Calculated properties

r²SCAN predicts that KCu2VO4 [I-42m] has a lowest Γ-point phonon frequency excluding acoustic modes (imaginary reported as negative) of 40.18 1/cm.

HSE gives ordered ZnS0.5Te0.5 [R3m] (+5.4% shear strain between [0001] and [1-100]) a lowest Γ-point phonon frequency excluding acoustic modes (imaginary reported as negative) of 36.08 1/cm.

PET-OMat-S (machine-learned potential) predicts that Cs4SeTe [R-3m] has a lowest Γ-point phonon frequency excluding acoustic modes (imaginary reported as negative) of 27.81 1/cm.

GGA-PBEsol predicts that PdAgC2 [P63/mmc] has a lowest Γ-point phonon frequency excluding acoustic modes (imaginary reported as negative) of 38.15 1/cm.

optB88-vdW gives Ru2Si [Fm-3m] (at 8 GPa) a lowest Γ-point phonon frequency excluding acoustic modes (imaginary reported as negative) of 201.9 1/cm.

LDA gives In2GaAlSb4 [Pm] a lowest Γ-point phonon frequency excluding acoustic modes (imaginary reported as negative) of 30.47 1/cm.

HSE gives arsenopyrite-type iridium dinitride (+2.4% uniaxial strain along [010], other dimensions held) a lowest Γ-point phonon frequency excluding acoustic modes (imaginary reported as negative) of 179.0 1/cm.

MACE-MPA-0 (machine-learned potential) predicts that Zn4VPN6 [Cm] has a lowest Γ-point phonon frequency excluding acoustic modes (imaginary reported as negative) of 113.5 1/cm.

MACE-MPA-0 (machine-learned potential) predicts that TaMo8 [I4/mmm] has a lowest Γ-point phonon frequency excluding acoustic modes (imaginary reported as negative) of 125.8 1/cm.

GAM predicts that MgZnGe [F-43m] has a lowest Γ-point phonon frequency excluding acoustic modes (imaginary reported as negative) of 147.6 1/cm.

r²SCAN gives CdZn2Te3 [Cmc21] a lowest Γ-point phonon frequency excluding acoustic modes (imaginary reported as negative) of 30.30 1/cm, an average κ_L at 300 K of 5.488 W m⁻¹ K⁻¹ and an average κ_L at 300 K (isotopically pure) of 5.605 W m⁻¹ K⁻¹.

PET-MAD-S 1.6 (machine-learned potential) predicts that HgO2 (mercuric peroxide) [Pa-3] has a lowest Γ-point phonon frequency excluding acoustic modes (imaginary reported as negative) of 45.85 1/cm.

r²SCAN gives TiMoGeC3 [P3m1] (-0.8% biaxial strain in the (0001) plane) a lowest Γ-point phonon frequency excluding acoustic modes (imaginary reported as negative) of 63.74 1/cm.

MACE-MPA-0 (machine-learned potential) gives VCuAu2 [I-4m2] (remark: not the ground state) a lowest Γ-point phonon frequency excluding acoustic modes (imaginary reported as negative) of 105.3 1/cm.

PET-OMat-S+D3(BJ) (machine-learned potential) predicts that Ga6As5Sb [Pmm2] has a lowest Γ-point phonon frequency excluding acoustic modes (imaginary reported as negative) of 48.16 1/cm, an average κ_L at 300 K of 17.43 W m⁻¹ K⁻¹ and an average κ_L at 300 K (isotopically pure) of 17.69 W m⁻¹ K⁻¹.

r²SCAN gives FePt2In [P4/mmm] (remark: not the ground state) a lowest Γ-point phonon frequency excluding acoustic modes (imaginary reported as negative) of 66.42 1/cm.

GGA-PBEsol predicts that B3AlAsSb3 [P3m1] has a lowest Γ-point phonon frequency excluding acoustic modes (imaginary reported as negative) of 40.99 1/cm.

MACE-MPA-0+D3(BJ) (machine-learned potential) predicts that ScOBr (scandium oxide bromide) [Imma] has a lowest Γ-point phonon frequency excluding acoustic modes (imaginary reported as negative) of 51.03 1/cm.

GGA-PBEsol gives MgAg2SiTe4 [I-42m] (-3% biaxial strain in the (100) plane) a lowest Γ-point phonon frequency excluding acoustic modes (imaginary reported as negative) of 15.89 1/cm.

PET-OMat-S (machine-learned potential) gives HfPd6Zn [P4/mmm] a lowest Γ-point phonon frequency excluding acoustic modes (imaginary reported as negative) of 92.58 1/cm.

GGA-PBEsol gives CdMoF6 [R-3] a lowest Γ-point phonon frequency excluding acoustic modes (imaginary reported as negative) of 86.46 1/cm.

PET-OMat-S+D3(BJ) (machine-learned potential) predicts that CBrN [Pmmn] (at 6 GPa) has a lowest Γ-point phonon frequency excluding acoustic modes (imaginary reported as negative) of 86.77 1/cm.

HSE predicts that ZrPtPd2 [P4/mmm] has a lowest Γ-point phonon frequency excluding acoustic modes (imaginary reported as negative) of 125.6 1/cm.

r²SCAN predicts that HfAg3S4 [P-43m] has a lowest Γ-point phonon frequency excluding acoustic modes (imaginary reported as negative) of 32.82 1/cm.

r²SCAN predicts that Sr2IrCuN2 [Pmmm] (remark: doubtful) has a lowest Γ-point phonon frequency excluding acoustic modes (imaginary reported as negative) of 70.86 1/cm.

SG4 gives LiSr2CuO4 [P4/mmm] a lowest Γ-point phonon frequency excluding acoustic modes (imaginary reported as negative) of 109.6 1/cm.

PET-MAD-S 1.6 (machine-learned potential) gives KBaSF [P4/nmm] a lowest Γ-point phonon frequency excluding acoustic modes (imaginary reported as negative) of 47.23 1/cm.

HSE06+D3(BJ) gives 1T-tantalum(IV) sulfide (+3.6% uniaxial strain along [11-20]) a lowest Γ-point phonon frequency excluding acoustic modes (imaginary reported as negative) of 233.4 1/cm.

PET-OMat-S (machine-learned potential) gives MnCo2AgN [P4/mmm] a lowest Γ-point phonon frequency excluding acoustic modes (imaginary reported as negative) of 139.6 1/cm.

GGA-PBEsol gives Sr2PdIn3 [Cm] a lowest Γ-point phonon frequency excluding acoustic modes (imaginary reported as negative) of 68.19 1/cm, a λ_e-ph of 0.271 and a 300 K electron mean free path of 11.03 nm.

GGA-PBEsol predicts that NbPt [P4/nmm] has a lowest Γ-point phonon frequency excluding acoustic modes (imaginary reported as negative) of 73.75 1/cm, a ρ_ab (phonon-limited, 300 K) of 12.21 μΩ cm, a c-axis electron-phonon resistivity at 300 K of 21.37 μΩ cm, a λ_e-ph of 0.387 and a 300 K electron mean free path of 7.828 nm.

GGA-PBEsol predicts that Ba2CaWO6 [C2/m] (+2% uniaxial strain along [001], other dimensions held) has a lowest Γ-point phonon frequency excluding acoustic modes (imaginary reported as negative) of 40.12 1/cm, a ⟨ε_∞⟩ of 4.562 and a polarization-averaged long-wavelength refractive index of 2.136.